DFT results

Ag9Si2O8(NO3) (P1) was studied in HSE06, where its calculated minimum direct band gap equals 1.61 eV and its bandgap calculated with spin–orbit coupling (SOC) equals 1.50 eV.
Within r2SCAN+U, Li3Mg2WO6 (C2/m) is found to have a calculated minimum direct band gap of 1.92 eV and a bandgap calculated with spin–orbit coupling (SOC) of 1.84 eV.
Within HSE06, CaHg4F10 (I4/m) is found to have a calculated minimum direct band gap of 3.52 eV, a bandgap calculated with spin–orbit coupling (SOC) of 3.22 eV and a calculated minimum direct band gap with spin-orbit coupling of 3.22 eV.
BaIrF₆ (R-3m) was studied in HSE06, where its calculated minimum direct band gap equals 2.15 eV.
C₁₀H₁₃CuN₃O₆ (P-1) was studied in HSE06, where its calculated minimum direct band gap equals 3.60 eV.
KNaTaCl₆ (P-31c) was studied in r2SCAN+rVV10, where its calculated minimum direct band gap equals 0.41 eV and its bandgap calculated with spin–orbit coupling (SOC) equals 0.37 eV.
Within r2SCAN+rVV10, C₂₀H₁₃NO₂ (P2₁) is found to have a calculated minimum direct band gap of 2.29 eV.
Within HSE06, CdGaSbSe (R3m) is found to have a calculated minimum direct band gap of 0.97 eV, a bandgap calculated with spin–orbit coupling (SOC) of 0.74 eV and a calculated minimum direct band gap with spin-orbit coupling of 0.74 eV.
Fr2TlZrOF5 (I4mm) was studied in HSE06, where its calculated minimum direct band gap equals 5.63 eV, its bandgap calculated with spin–orbit coupling (SOC) equals 5.05 eV and its calculated minimum direct band gap with spin-orbit coupling equals 5.26 eV.
K3La2ScSe6 (C2/m) was studied in HSE06, where its calculated minimum direct band gap equals 3.09 eV, its bandgap calculated with spin–orbit coupling (SOC) equals 2.61 eV and its calculated minimum direct band gap with spin-orbit coupling equals 3.07 eV.
Within HSE06, ordered Cs₀.₅Rb₀.₅BH₄ (P-3m1) is found to have a calculated minimum direct band gap of 7.51 eV and a bandgap calculated with spin–orbit coupling (SOC) of 7.47 eV.
KGe (I41/acd) was studied in HSE06, where its calculated minimum direct band gap equals 1.74 eV and its bandgap calculated with spin–orbit coupling (SOC) equals 1.48 eV.